First-principles data

DFT-r2SCAN run on LiLuGe in P-62m finished: formation energy from the elements = -0.76 eV/atom
r²SCAN+rVV10 run on RbReO2Cl4 in P1, no spin finished: volumetric mass density = 3.86 g cm⁻³, cohesive energy of the solid = 3.93 eV/atom